Pb<sub>2</sub>MgS<sub>2</sub>Se (P-3m1, no. 164) was studied in PBEsol, where its volume per atom equals 24 Å^3/atom.